| compound | space group | system | experiment | theory | remark | result |
|---|---|---|---|---|---|---|
| Ca2Pt2Ge | Fdd2, no. 43 | - | - | PBEsol | - | cell volume per atom 20.9 A^3/atom |
| MnCl4 (manganese(IV) chloride) | C2/c, no. 15 | neutral vacancy on the Mn sublattice, 30-atom simulation cell | - | PBEsol+DMFT | - | largest screened d-shell local moment in the paramagnetic phase 3.143 μB; largest equal-time local magnetic moment of any d shell 3.365 μB |
| δ-WN | P-6m2 | Co substituting for W, 1 in 18 | - | rev-vdW-DF2 | doubtful: it includes the strain energy of another functional's geometry | substitutional energy -0.99 eV |
| ScIn2AlN4 | P2/m | As substituting for N (next to 2 Al, 3 In and 1 Sc), 1 in 16 | - | LDA | doubtful: it includes the strain energy of another functional's geometry | substitutional energy 3.80 eV |
| BaAg2Zn2 | I4/mmm, no. 139 | - | - | WC | - | frequency of the lowest Γ-point optical mode (negative values denote imaginary frequencies) 49.36 cm⁻¹ |
| Sr2In2O5(100) surface | C2/m, no. 12 | 9.6 Å thick layer | - | SevenNet-0 (machine-learned potential) | - | E_surf 0.48 J m⁻² |
| MgHfN2 | R-3m | (10-10) surface, 3.7 Å film | - | PBEsol | - | electron affinity χ 3.23 eV |
| Mn2CoAl | F-43m | Ag substituting for Mn (next to 4 Al and 4 Mn), 6.25% Ag | - | HSE06 | doubtful: the moment doesn't fit the electron count, so bands are partly filled on this k-mesh | calculated HOMO-LUMO energy gap ΔE_HL 0.000 eV; total spin moment per cell 63.74 μB; highest spin magnetic moment among all atomic sites 3.819 μB |
| LaRuPdSi2(100) surface | I-4m2, no. 119 | 8.2 Å thick layer | - | MGGAC | - | vacuum work function 4.01 eV |
| PtAu(001) surface | P4/nmm, no. 129 | 8.1 Å thick layer | - | HSE06 | doubtful | vacuum work function 5.26 eV |
| PoBiBr | P3m1, no. 156 | isolated sheet, 3L | - | MS0 | doubtful: the k-mesh, or the interpolation on it, may be too coarse | vacuum work function 3.68 eV |
| L12 CrCo3 | - | - | - | r2SCAN+rVV10 | - | calculated band gap E_g 0.00 eV |
| InAlAsSb | P3m1 | - | - | SevenNet-l3i5 (machine-learned potential) | - | Voigt–Reuss–Hill shear modulus 19.64 GPa; VRH Young's modulus 51.95 GPa; elastic modulus C11 76.29 GPa; elastic modulus C12 35.30 GPa; elastic modulus C13 33.10 GPa; elastic modulus C33 84.48 GPa |
| WRuNi2 | I4/mmm, no. 139 | - | - | PBEsol | - | frequency of the lowest Γ-point optical mode (negative values denote imaginary frequencies) 127.2 cm⁻¹ |
| GdNi2O4 | I41/a, no. 88 | neutral interstitial O, 28-atom simulation cell | - | PBEsol | - | maximum atomic displacement in the host lattice 0.642 Å |
| K8Na3Tl13 | R-3m | neutral Na-on-Tl antisite (next to 5 K, 1 Na and 6 Tl), 24-atom cell | - | r2SCAN | - | DOS near E_F (about ±0.4 eV) 0.389 states/eV per atom |
| Sn5S6(110) surface | C2/m, no. 12 | 11.8 Å thick layer | - | r2SCAN+D3(BJ) | doubtful: the cells may differ in a second way, such as a distortion that only some of them made, so their differences needn't come from the stated change | VBM depth below vacuum 5.24 eV |
| TiMnFePt | F-43m, no. 216 | neutral Pt on the Fe site, 32-atom cell, chemical potentials of the pure elements | - | r2SCAN | doubtful: it includes the strain energy of another functional's geometry | energy of formation -1.07 eV |
| Ta5NbW6 | Immm | (001) surface, 20.4 Å film | - | PBEsol | - | vacuum work function 4.83 eV |
| MnAl (manganese aluminum) | P4/mmm, no. 123 | (101) face, 8.5 Å thick layer | - | HISS | doubtful | vacuum work function 4.60 eV |
| Sc3Ir2Cu | Cmmm, no. 65 | - | - | r2SCAN+SOC | - | DOS near E_F (about ±0.2 eV) 0.507 states/eV per atom |
| Ta2S | P4/nmm, no. 129 | isolated sheet, 2L | - | HSE06+D3(BJ) | - | vacuum work function 3.79 eV |
| AlB2-type tantalum diboride(11-20) surface | - | 6.2 Å thick layer | TaB2 (P6/mmm): work function = 4.09 eV (298 K) | BLYP | - | vacuum work function 4.51 eV |
| Co2AlSi2 | P-3m1, no. 164 | substitutional Li on the Al site, 1-in-6 replacement | - | r2SCAN | - | lattice parameter along the a axis 3.884 Å; lattice parameter c 4.583 Å; average distance from the dopant site to its 6 nearest neighbors 2.361 Å; relative change in mean atomic volume -0.511 % |